Simulation summary

| Crystal | Symmetry | System | Functional | Result | measured |
|---|---|---|---|---|---|
| LaAcAg2As4 | Cm | - | r2SCAN with spin-orbit coupling | r2SCAN mean spin splitting at EF 37 meV | - |
| SmOBr | P4/nmm | - | DFT (PBE) | density 5.64 g/cm3; formation energy ΔEcp relative to the most competing phases -97 meV per atom | density = 6.616 g/cm³ |
| MoOCl | P21/m | - | r2SCAN+rVV10 | density 4.76 g/cm3; formation energy ΔEcp relative to the most competing phases 209 meV per atom; cohesion energy 4.86 eV/atom | - |
| Zr2RbS4 | P21/m | no spin | r2SCAN+rVV10 | density 3.53 g/cm3; cohesion energy 5.44 eV/atom; electronic DOS g(EF) 0.362 per eV per atom | - |
| Mo2Er3B10 | P6/mmm | - | DFT (PBE) | K0 219 GPa | - |
| Pt2LuSi2 | C2/m | - | r2SCAN meta-GGA | shear modulus 68.7 GPa; tensile modulus 181 GPa | - |
| ZnSO4·H2O | C2/c | - | HSE06 hybrid DFT | calculated energy gap 6.6 eV | - |
| CrBeF6 | R-3 | - | r2SCAN+U | magnetic moment 0.2 Bohr magnetons per atom | - |
| epsilon-In2S3 | - | - | derived from the RPA on formation and cohesion (on PBEsol's orbitals) | ΔEf per S atom (RPA) -1.14 eV | - |
| NiMg3As2 | P-3m1 | - | r2SCAN meta-GGA | density 4.43 g/cm3; formation energy ΔEcp relative to the most competing phases 380 meV per atom; cohesion energy 2.87 eV/atom | - |
| W2Mn3Cl12 | P31m | - | r2SCAN+U+rVV10 | formation energy -1.3 eV/atom | - |
| AgLuSe2 | P212121 | - | r2SCAN meta-GGA | density 7.65 g/cm3; formation energy ΔEcp relative to the most competing phases 6 meV per atom; cohesion energy 4.42 eV/atom | density = 7.64 g/cm³ (orthorhombic, AgErSe2 type, X-ray density) |
| CdSeO4 | Cmcm | - | r2SCAN+rVV10 | density 5.07 g/cm3; formation energy ΔEcp relative to the most competing phases -30 meV per atom; cohesion energy 3.60 eV/atom | - |
| Mn3Ag2O8 | R-3m | - | r2SCAN+U | magnetic moment 0.5 Bohr magnetons per atom | - |
| Mn2Na2Si2O7 | C2 | - | r2SCAN meta-GGA | maximum local moment m_max 3.96 Bohr magnetons; magnetic polarization J 0.00 T; energy by which FM order is favored over the best competing order -49 meV per magnetic atom | - |
| AgBiW2O8 | I-4 | - | r2SCAN meta-GGA | electronic contribution to the dielectric constant from r2SCAN 4.86 | - |
| Co6H | C2/m | - | r2SCAN meta-GGA | magnetic moment 1.6 Bohr magnetons per atom | - |
| NaCaBi | F-43m | - | r2SCAN meta-GGA | V/N 35 Å³/atom | - |
| MnUC2 | Pnma | - | DFT (PBE) | density 11.57 g/cm3; formation energy ΔEcp relative to the most competing phases 86 meV per atom; cohesion energy 6.61 eV/atom; electronic DOS g(EF) 1.01 per eV per atom | - |
| ZrNiAl | P-62m | - | r2SCAN meta-GGA | V/N 16 Å³/atom | - |
| OsMnCa2O6 | P21/c | pair: Mn Os | PET-OMATPES, in a cluster expansion on structures that the potential relaxed and DFT didn't | ordering energy ΔE_ord (CE trained on ML potential energies) 0.0 meV per atom | - |
| PtBa2 | Pnnm | - | DFT (PBE) | formation energy -0.7 eV/atom | - |
| In2BaAs2 | P63/mmc | - | HSE06 hybrid DFT | calculated direct gap Eg^dir 0.08 eV | - |
| Ru10Mg2Li3Si5 | I4/mmm | - | r2SCAN meta-GGA | magnetic moment 0.0 Bohr magnetons per atom | - |